DFT results

formula; space group; method; refractive index at long wavelengths; electronic permittivity; refractive index at 589 nm; birefringence at long wavelengths; birefringence at 589 nm; Abbe number
cesium manganese scandium chloride CsMnScCl₆; P312; r2SCAN+U+rVV10 shifted to the HSE06 gap; 1.67; 2.78; 1.69; 0.007; 0.009; 36